Formula & Symmetry & Case & Functional & Result \\
\hline
trigonal HfNiCuIn & #164 & substitutional scandium impurity at the hafnium site, 1 out of 8 & r2SCAN & D(E) averaged from about 0.4 eV below to about 0.4 eV above E$_F$ 0.484 states/eV per atom \\
monoclinic CuAuF$_5$ & #15 & neutral fluorine vacancy defect (next to 1 Au), supercell of 28 atoms & r²SCAN+rVV10 & total magnetization of the cell 3 μ_B; highest spin magnetic moment among all atomic sites 0.786 μ_B \\
orthorhombic PdHgRh$_2$O$_6$ & #65 & substitutional chlorine impurity at the oxygen site (2-fold site), 1 out of 18 & SevenNet-l3i5 (machine-learned potential) & energy of substitution 1.66 eV \\
orthorhombic GaAl$_5$N$_6$ & #38 & neutral nitrogen vacancy defect (site 2 of 6), supercell of 48 atoms & HSE06 & calculated widest DOS gap near the Fermi level E$_F$ 2.317 eV; calculated E$_{gap}$ (HOMO-LUMO) 0.991 eV; total magnetization of the cell 1 μ_B; highest spin magnetic moment among all atomic sites 0.075 μ_B \\